Relaxed structures from a DFT study of AlH(CH3)2 adsorbed on Al-terminated θ-CuAl2(001) precovered with 2.2 Me-amd per nm²

They can include metastable forms and reference structures, such as a clean host or a free molecule. Learned potentials proposed many of the starting structures, and made any amorphous part.

A slab (Al81C18Cu30H43N8), relaxed in rev-vdW-DF2 with the first 60 atoms held:
180
Lattice="13.5152 0 0 0 13.5152 0 0 0 30" pbc="T T F"
Al 2.275 0.068 6
Al 5.474 0.428 6
Al 13.447 2.275 6
Al 3.131 2.635 6
Al 7.681 2.771 6
Al 10.88 3.131 6
Al 5.338 4.978 6
Al 8.537 5.338 6
Al 13.087 5.474 6
Al 2.771 5.834 6
Al 10.744 7.681 6
Al 0.428 8.041 6
Al 4.978 8.177 6
Al 8.177 8.537 6
Al 2.635 10.384 6
Al 5.834 10.744 6
Al 10.384 10.88 6
Al 0.068 11.24 6
Al 8.041 13.087 6
Al 11.24 13.447 6
Cu 0 0 7.218
Cu 9.461 1.352 7.218
Cu 5.406 2.703 7.218
Cu 1.352 4.055 7.218
Cu 10.812 5.406 7.218
Cu 6.758 6.758 7.218
Cu 2.703 8.109 7.218
Cu 12.164 9.461 7.218
Cu 8.109 10.812 7.218
Cu 4.055 12.164 7.218
Al 3.987 0.924 8.435
Al 7.186 1.284 8.435
Al 11.736 1.419 8.435
Al 1.419 1.779 8.435
Al 9.393 3.627 8.435
Al 12.591 3.987 8.435
Al 3.627 4.122 8.435
Al 6.826 4.482 8.435
Al 1.284 6.33 8.435
Al 4.482 6.69 8.435
Al 9.033 6.826 8.435
Al 12.232 7.186 8.435
Al 6.69 9.033 8.435
Al 9.889 9.393 8.435
Al 0.924 9.529 8.435
Al 4.122 9.889 8.435
Al 12.096 11.736 8.435
Al 1.779 12.096 8.435
Al 6.33 12.232 8.435
Al 9.529 12.591 8.435
Cu 0 0 9.653
Cu 9.461 1.352 9.653
Cu 5.406 2.703 9.653
Cu 1.352 4.055 9.653
Cu 10.812 5.406 9.653
Cu 6.758 6.758 9.653
Cu 2.703 8.109 9.653
Cu 12.164 9.461 9.653
Cu 8.109 10.812 9.653
Cu 4.055 12.164 9.653
Al 2.276 0.055 10.819
Al 5.508 0.428 10.77
Al 13.403 2.28 10.801
Al 3.118 2.636 10.836
Al 7.654 2.775 10.834
Al 10.863 3.13 10.828
Al 5.32 4.978 10.805
Al 8.52 5.322 10.793
Al 13.097 5.489 10.799
Al 2.775 5.813 10.828
Al 10.717 7.68 10.823
Al 0.438 8.014 10.783
Al 5.006 8.19 10.785
Al 8.168 8.531 10.842
Al 5.854 10.743 10.837
Al 10.402 10.893 10.772
Al 0.09 11.237 10.824
Al 8.048 13.094 10.828
Al 11.24 13.424 10.777
Al 2.646 10.385 10.851
Cu 1.334 4.056 12.109
Cu 10.793 5.444 12.149
Cu 2.725 8.078 12.135
Cu 12.189 9.469 12.13
Cu 13.509 13.488 12.115
Cu 9.4 1.333 12.163
Cu 5.345 2.754 12.157
Cu 6.776 6.71 12.152
Cu 8.099 10.834 12.166
Cu 4.053 12.104 12.172
Al 9.207 3.703 12.948
Al 3.926 0.906 12.988
Al 1.424 1.753 13.033
Al 4.451 6.532 12.966
Al 12.485 7.111 13.014
Al 9.89 9.279 12.953
Al 0.999 9.603 12.973
Al 4.465 9.743 13.034
Al 9.854 12.487 12.994
Al 6.426 12.553 13.013
Al 11.716 1.424 13.088
Al 12.564 3.933 13.074
Al 8.984 6.726 13.3
Al 1.794 12.183 13.298
Al 7.176 1.622 13.411
Al 3.495 4.023 13.354
Al 6.627 4.508 13.369
Al 1.505 6.194 13.367
Al 7.008 8.865 13.423
Al 12.426 11.675 13.413
N 7.293 2.086 15.321
N 3.056 3.936 15.274
N 6.487 4.286 15.319
H 10.256 5.228 15.255
N 1.887 5.965 15.278
N 8.907 6.825 15.258
N 7.532 8.719 15.319
N 12.886 11.619 15.322
N 1.635 12.233 15.251
H 3.715 12.443 15.271
H 8.375 0.295 15.41
H 5.934 6.301 15.417
H 1.375 7.986 15.443
H 6.55 10.565 15.421
H 4.259 2.234 15.452
H 10.994 10.742 15.485
C 2.349 4.879 15.915
C 8.309 7.815 15.937
C 0.52 11.941 15.937
C 6.882 3.183 15.974
C 9.775 5.895 15.985
C 2.887 12.395 15.994
C 7.905 1.007 16.105
C 3.523 2.79 16.051
C 6.045 5.444 16.097
C 1.418 7.094 16.088
C 7.037 9.853 16.106
C 11.773 11.143 16.151
H 2.702 2.09 16.291
H 10.579 6.41 16.539
H 0.399 6.939 16.491
H 5.062 5.275 16.572
H 7.85 10.393 16.622
H 2.911 13.327 16.587
H 7.162 0.44 16.697
H 9.206 5.259 16.689
H 3.085 11.543 16.667
H 11.305 11.952 16.741
H 8.692 1.379 16.782
H 12.08 10.333 16.835
H 6.771 5.732 16.876
H 2.107 7.319 16.919
H 6.28 9.55 16.852
H 4.013 3.092 16.993
C 2.066 4.704 17.391
C 8.558 7.966 17.418
C 0.569 11.929 17.448
C 6.898 3.169 17.487
H 1.82 3.658 17.614
H 9.372 8.695 17.59
H 1.226 5.327 17.713
H 0.83 10.924 17.822
H 1.323 12.627 17.828
H 6.632 2.177 17.873
H 7.909 3.403 17.865
H 6.206 3.901 17.913
H 8.856 7.022 17.886
H 7.669 8.345 17.937
H 13.114 12.199 17.879
H 2.941 4.97 18.009
H 11.325 13.431 19.369
H 1.198 1.122 19.512
H 0.062 2.466 19.474
C 0.611 1.797 20.16
H 11.838 12.098 20.419
C 11.517 13.155 20.418
H 1.321 2.411 20.733
H 10.557 13.181 20.958
Al 12.876 0.77 21.271
H 12.967 0.817 22.867
